DFT results

With r2SCAN, we obtain for Tb2Fe2Si2C [C2/m] a principal component of the electric field gradient at the iron site of -2.82 ×10²¹ V/m², a (V_xx − V_yy)/V_zz at the Fe site of 0.50, a principal component of the electric field gradient at the silicon site of 3.92 ×10²¹ V/m², a (V_xx − V_yy)/V_zz at the Si site of 0.67, a principal component of the electric field gradient at the carbon site of -2.81 ×10²¹ V/m² and a (V_xx − V_yy)/V_zz at the C site of 0.44. Calculations on Ca2Rh3Al [R-3m] with r2SCAN yield a principal component of the electric field gradient at the aluminum site of -2.76 ×10²¹ V/m², a (V_xx − V_yy)/V_zz at the Al site of 0.00, an abs(C_Q) for Al of 9.78 MHz and a highest-frequency Al NQR line of 2.93 MHz. Calculations on Y2PtAl6Si4 [R-3m, #166] with r2SCAN yield a principal component of the electric field gradient at the yttrium site of 0.31 ×10²¹ V/m² and a (V_xx − V_yy)/V_zz at the Y site of 0.00. With r2SCAN, we obtain for YAu2Al2 [P4/nmm, #129] a principal component of the electric field gradient at the yttrium site of 3.21 ×10²¹ V/m² and a (V_xx − V_yy)/V_zz at the Y site of 0.00. Calculations on ZnInGaTe2S2 [C2, #5] with r2SCAN+rVV10 yield a principal component of the electric field gradient at the zinc site of -1.70 ×10²¹ V/m², a (V_xx − V_yy)/V_zz at the Zn site of 0.76, an abs(C_Q) for Zn of 5.01 MHz, a highest-frequency Zn NQR line of 1.38 MHz, a principal component of the electric field gradient at the indium site of -4.27 ×10²¹ V/m² and a (V_xx − V_yy)/V_zz at the In site of 0.06. With r2SCAN, we obtain for Ti2SiN [P63/mmc] a principal component of the electric field gradient at the titanium site of 0.39 ×10²¹ V/m², a (V_xx − V_yy)/V_zz at the Ti site of 0.00, an abs(C_Q) for Ti of 2.36 MHz, a highest-frequency Ti NQR line of 0.505 MHz, a principal component of the electric field gradient at the silicon site of -7.87 ×10²¹ V/m² and a (V_xx − V_yy)/V_zz at the Si site of 0.00. Calculations on MoZnSn4 [I4/mcm, #140] with r2SCAN yield a principal component of the electric field gradient at the molybdenum site of 1.77 ×10²¹ V/m², a (V_xx − V_yy)/V_zz at the Mo site of 0.00, an abs(C_Q) for Mo of 0.943 MHz, a highest-frequency Mo NQR line of 0.283 MHz, a principal component of the electric field gradient at the zinc site of -9.25 ×10²¹ V/m² and a (V_xx − V_yy)/V_zz at the Zn site of 0.00. Calculations on Tl2Zn(SeO4)2·6H2O [P21/c, #14] with r2SCAN yield a principal component of the electric field gradient at the thallium site of -3.49 ×10²¹ V/m², a (V_xx − V_yy)/V_zz at the Tl site of 0.76, a principal component of the electric field gradient at the zinc site of -3.08 ×10²¹ V/m², a (V_xx − V_yy)/V_zz at the Zn site of 0.36, an abs(C_Q) for Zn of 9.10 MHz and a highest-frequency Zn NQR line of 2.66 MHz. With r2SCAN+rVV10, we obtain for C28H12F4I2N2 [P-1] a principal component of the electric field gradient at the nitrogen site of -8.85 ×10²¹ V/m², a (V_xx − V_yy)/V_zz at the N site of 0.28, an abs(C_Q) for N of 4.37 MHz, a highest-frequency N NQR line of 3.58 MHz, a principal component of the electric field gradient at the iodine site of 132 ×10²¹ V/m² and a (V_xx − V_yy)/V_zz at the I site of 0.05. With r2SCAN, we obtain for CrCmPoO6 [P-31c] a principal component of the electric field gradient at the chromium site of -0.52 ×10²¹ V/m², a (V_xx − V_yy)/V_zz at the Cr site of 0.49, an abs(C_Q) for Cr of 1.87 MHz, a highest-frequency Cr NQR line of 0.973 MHz, a principal component of the electric field gradient at the polonium site of 10.1 ×10²¹ V/m² and a (V_xx − V_yy)/V_zz at the Po site of 0.30. Calculations on Hf2SbSe6 [C2/m] with r2SCAN+rVV10 yield a principal component of the electric field gradient at the hafnium site of -3.92 ×10²¹ V/m², a (V_xx − V_yy)/V_zz at the Hf site of 0.26, an abs(C_Q) for Hf of 319 MHz, a highest-frequency Hf NQR line of 67.9 MHz, a principal component of the electric field gradient at the antimony site of 5.55 ×10²¹ V/m² and a (V_xx − V_yy)/V_zz at the Sb site of 0.15. With r2SCAN+rVV10, we obtain for SrTeSe2 [Cmc21, #36] a principal component of the electric field gradient at the selenium site of 45.8 ×10²¹ V/m² and a (V_xx − V_yy)/V_zz at the Se site of 0.08. With r2SCAN+rVV10, we obtain for C15H14FNO2 [C2, #5] a principal component of the electric field gradient at the nitrogen site of -7.48 ×10²¹ V/m², a (V_xx − V_yy)/V_zz at the N site of 0.05, an abs(C_Q) for N of 3.70 MHz, a highest-frequency N NQR line of 2.82 MHz, a principal component of the electric field gradient at the fluorine site of 27.3 ×10²¹ V/m² and a (V_xx − V_yy)/V_zz at the F site of 0.16. With r2SCAN+rVV10, we obtain for Cs3Ca2I2Br5 [I4/mmm, #139] a principal component of the electric field gradient at the calcium site of 0.088 ×10²¹ V/m², a (V_xx − V_yy)/V_zz at the Ca site of 0.00, an abs(C_Q) for Ca of 0.087 MHz, a highest-frequency Ca NQR line of 0.019 MHz, a principal component of the electric field gradient at the iodine site of 6.17 ×10²¹ V/m² and a (V_xx − V_yy)/V_zz at the I site of 0.00. With r2SCAN+rVV10, we obtain for C8H6ClNO3 [P43, #78] a principal component of the electric field gradient at the nitrogen site of -8.23 ×10²¹ V/m², a (V_xx − V_yy)/V_zz at the N site of 0.15, an abs(C_Q) for N of 4.07 MHz, a highest-frequency N NQR line of 3.20 MHz, a principal component of the electric field gradient at the chlorine site of 39.3 ×10²¹ V/m² and a (V_xx − V_yy)/V_zz at the Cl site of 0.05. With r2SCAN+rVV10, we obtain for SrPa2Se6 [P-31m, #162] a principal component of the electric field gradient at the strontium site of 1.01 ×10²¹ V/m², a (V_xx − V_yy)/V_zz at the Sr site of 0.00, an abs(C_Q) for Sr of 7.44 MHz, a highest-frequency Sr NQR line of 1.24 MHz, a principal component of the electric field gradient at the protactinium site of 3.97 ×10²¹ V/m² and a (V_xx − V_yy)/V_zz at the Pa site of 0.00. With r2SCAN, we obtain for Mg6ZnSn [P4/mmm] a principal component of the electric field gradient at the zinc site of -0.82 ×10²¹ V/m², a (V_xx − V_yy)/V_zz at the Zn site of 0.00, an abs(C_Q) for Zn of 2.43 MHz, a highest-frequency Zn NQR line of 0.729 MHz, a principal component of the electric field gradient at the tin site of 5.46 ×10²¹ V/m² and a (V_xx − V_yy)/V_zz at the Sn site of 0.00. Calculations on Zr3S [I-4] with r2SCAN yield a principal component of the electric field gradient at the sulfur site of 1.61 ×10²¹ V/m², a (V_xx − V_yy)/V_zz at the S site of 0.75, an abs(C_Q) for S of 2.70 MHz and a highest-frequency S NQR line of 1.47 MHz. Calculations on Rb10Te4S [I4/m, #87] with r2SCAN+rVV10 yield a principal component of the electric field gradient at the tellurium site of -1.04 ×10²¹ V/m², a (V_xx − V_yy)/V_zz at the Te site of 1, a principal component of the electric field gradient at the sulfur site of 0.015 ×10²¹ V/m², a (V_xx − V_yy)/V_zz at the S site of 0.00, an abs(C_Q) for S of 0.026 MHz and a highest-frequency S NQR line of 0.013 MHz. Calculations on Ca3GaAlGe2 [Imm2] with r2SCAN yield a principal component of the electric field gradient at the gallium site of -3.71 ×10²¹ V/m², a (V_xx − V_yy)/V_zz at the Ga site of 0.12, an abs(C_Q) for Ga of 15.3 MHz, a highest-frequency Ga NQR line of 7.68 MHz, a principal component of the electric field gradient at the aluminum site of -1.21 ×10²¹ V/m² and a (V_xx − V_yy)/V_zz at the Al site of 0.88. Calculations on Sr2Pd3Ga9 [C2/c, #15] with r2SCAN yield a principal component of the electric field gradient at the strontium site of 0.86 ×10²¹ V/m², a (V_xx − V_yy)/V_zz at the Sr site of 0.16, an abs(C_Q) for Sr of 6.37 MHz and a highest-frequency Sr NQR line of 1.06 MHz. With r2SCAN+U, we obtain for MgVAs2O7 [P21/c, #14] a principal component of the electric field gradient at the magnesium site of 1.42 ×10²¹ V/m², a (V_xx − V_yy)/V_zz at the Mg site of 0.99, an abs(C_Q) for Mg of 6.85 MHz, a highest-frequency Mg NQR line of 1.82 MHz, a principal component of the electric field gradient at the vanadium site of 2.87 ×10²¹ V/m² and a (V_xx − V_yy)/V_zz at the V site of 0.89. With r2SCAN, we obtain for Hf2MoZn [P4/mmm, #123] a principal component of the electric field gradient at the hafnium site of 6.64 ×10²¹ V/m², a (V_xx − V_yy)/V_zz at the Hf site of 0.00, an abs(C_Q) for Hf of 541 MHz, a highest-frequency Hf NQR line of 116 MHz, a principal component of the electric field gradient at the molybdenum site of 9.92 ×10²¹ V/m² and a (V_xx − V_yy)/V_zz at the Mo site of 0.00. With r2SCAN+rVV10, we obtain for TlAgGeSe3 [P21/m, #11] a principal component of the electric field gradient at the thallium site of -4.45 ×10²¹ V/m², a (V_xx − V_yy)/V_zz at the Tl site of 0.64, a principal component of the electric field gradient at the silver site of 5.57 ×10²¹ V/m², a (V_xx − V_yy)/V_zz at the Ag site of 0.45, a principal component of the electric field gradient at the germanium site of -5.28 ×10²¹ V/m² and a (V_xx − V_yy)/V_zz at the Ge site of 0.82. Calculations on H [P63/mmc, #194] with r2SCAN+rVV10 yield a principal component of the electric field gradient at the hydrogen site of 3.29 ×10²¹ V/m², a (V_xx − V_yy)/V_zz at the H site of 0.00, an abs(C_Q) for H of 0.227 MHz and a highest-frequency H NQR line of 0.170 MHz. Calculations on Ra4AsBr4 [C2/m] with r2SCAN+rVV10 yield a principal component of the electric field gradient at the arsenic site of -1.20 ×10²¹ V/m², a (V_xx − V_yy)/V_zz at the As site of 0.85, an abs(C_Q) for As of 9.03 MHz and a highest-frequency As NQR line of 5.03 MHz. Calculations on GaPoCl [Pnnm, #58] with r2SCAN+rVV10 yield a principal component of the electric field gradient at the gallium site of -1.39 ×10²¹ V/m², a (V_xx − V_yy)/V_zz at the Ga site of 0.35, an abs(C_Q) for Ga of 5.76 MHz, a highest-frequency Ga NQR line of 2.94 MHz, a principal component of the electric field gradient at the polonium site of -29.5 ×10²¹ V/m² and a (V_xx − V_yy)/V_zz at the Po site of 0.11. With r2SCAN, we obtain for SrCaAg2F6 [P21/c, #14] a principal component of the electric field gradient at the calcium site of 1.74 ×10²¹ V/m², a (V_xx − V_yy)/V_zz at the Ca site of 0.19, an abs(C_Q) for Ca of 1.72 MHz and a highest-frequency Ca NQR line of 0.366 MHz. Calculations on Ag2Au6Zn3 [C2/m] with r2SCAN yield a principal component of the electric field gradient at the silver site of -2.66 ×10²¹ V/m² and a (V_xx − V_yy)/V_zz at the Ag site of 0.60. Calculations on TiAgAl2 [P4/mmm, #123] with r2SCAN yield a principal component of the electric field gradient at the titanium site of 3.79 ×10²¹ V/m², a (V_xx − V_yy)/V_zz at the Ti site of 0.00, an abs(C_Q) for Ti of 22.6 MHz, a highest-frequency Ti NQR line of 4.85 MHz, a principal component of the electric field gradient at the silver site of 2.27 ×10²¹ V/m² and a (V_xx − V_yy)/V_zz at the Ag site of 0.00. Calculations on Ba2Pd2Ga3 [C2/m] with r2SCAN yield a principal component of the electric field gradient at the barium site of -20.2 ×10²¹ V/m², a (V_xx − V_yy)/V_zz at the Ba site of 0.51, an abs(C_Q) for Ba of 115 MHz, a highest-frequency Ba NQR line of 60.0 MHz, a principal component of the electric field gradient at the palladium site of 8.99 ×10²¹ V/m² and a (V_xx − V_yy)/V_zz at the Pd site of 0.59. Calculations on SrCaS2 [P4/nmm, #129] with r2SCAN+rVV10 yield a principal component of the electric field gradient at the strontium site of 1.88 ×10²¹ V/m², a (V_xx − V_yy)/V_zz at the Sr site of 0.00, an abs(C_Q) for Sr of 13.9 MHz, a highest-frequency Sr NQR line of 2.31 MHz, a principal component of the electric field gradient at the calcium site of -1.17 ×10²¹ V/m² and a (V_xx − V_yy)/V_zz at the Ca site of 0.00.